Calculations on Ga₃B₄P₇ (I4̄m2) (-3% biaxial strain in the (100) plane, other dimensions held) with HISS yield a computed electronic band gap of 0.90 eV.